Calculated properties

formula  system  theory  remark  length of the C–H bond [Å]  Δz above the uppermost heavy atom of the adsorbate-free surface [Å]
α-cristobalite SiO2(101) surface with 4.9 single silanol groups per nm²  C atom (in a molecule with no bond to the surface; bonded to 2 H and 2 C; C-C 1.49 to 1.52 Å) of intact adsorbed butanal, coverage 0.61 × 10¹⁴ cm⁻²  r2SCAN+rVV10  at best metastable, as a reacted form is lower  1.10  1.9